First-principles data

CuSrBS4 [I4/mcm] by r2SCAN meta-GGA → ΔHf -1.0 eV/atom
Ta6CoZnCu8O24 [P1] by r²SCAN+U → ΔHf -2.1 eV/atom
lanthanum iridium oxide (La4Ir6O19) [I23] by r2SCAN meta-GGA → ΔHf -1.9 eV/atom
Lu2Sc2SiBiTe2 [C2/m] by r2SCAN meta-GGA → ΔHf -1.1 eV/atom
Mg4V6N12Te [I-43m] by r2SCAN meta-GGA → ΔHf -1.0 eV/atom
intermetallic Li16Cu5Al11 [P-4m2] by r2SCAN meta-GGA → ΔHf -0.2 eV/atom
SnCa2GeTe4 [Pm], treated as non-magnetic by r²SCAN+rVV10 → ΔHf -1.0 eV/atom
VGe2 [P6222] by r2SCAN meta-GGA → ΔHf -0.1 eV/atom
bismuth telluride (Bi2Te) [P-3m1] by r²SCAN+D4 → ΔHf -0.2 eV/atom
zirconium selenide (ZrSe) [P6_3/mmc] by r2SCAN meta-GGA → ΔHf -1.3 eV/atom
intermetallic Au3Sn2 [R-3m] by r²SCAN+rVV10 → ΔHf -0.1 eV/atom
CuAsTeSe [Pnma] by HSEsol → ΔHf -0.1 eV/atom
indium selenide (In4Se5) [I4/m] by r2SCAN meta-GGA → ΔHf -0.6 eV/atom
molybdenum aluminum germanide (MoAlGe) [Fdd2] by r2SCAN meta-GGA → ΔHf -0.3 eV/atom
praseodymium bismuth hafnium oxide (PrBiHf2O7) [P2_1] by r2SCAN meta-GGA → ΔHf -3.2 eV/atom
Y4As3Se [Pm-3m] by r²SCAN+rVV10 → ΔHf -1.9 eV/atom
intermetallic YZr3MoTc7 [P3m1] by r2SCAN meta-GGA → ΔHf -0.3 eV/atom
TeO2 [P42/mnm] by HSE06 hybrid DFT → ΔHf -0.6 eV/atom [lab value: TeO2 (P41212): formation enthalpy = -77.69 kcal/mol, or -1.123 eV/atom (298 K)]
lanthanum magnesium aluminum sulfide (LaMgAlS4) [Imma] by r2SCAN meta-GGA → ΔHf -1.7 eV/atom
Sc2SCl2 [P-3m1] by r2SCAN meta-GGA → ΔHf -2.2 eV/atom
barium strontium nickel oxide (Ba3SrNiO5) [P4/nmm] by r²SCAN+U → ΔHf -2.5 eV/atom
cesium magnesium telluride (Cs2Mg8Te9) [Pm-3m] by r²SCAN+rVV10 → ΔHf -1.1 eV/atom
GeNbCl8 [Cmmm] by r²SCAN+rVV10 → ΔHf -1.4 eV/atom
MgBiSeI3 [P3m1] by r²SCAN+rVV10 → ΔHf -0.9 eV/atom